First-principles data

With DFT-HSE06, we obtain for LaYAu$_2$Ge$_2$ in Imm2, no. 44 (remark: doubtful: it includes the strain energy of another functional's geometry) a mixing energy relative to LaAuGe and YAuGe in the P63/mmc structure of 13.89 meV atom⁻¹.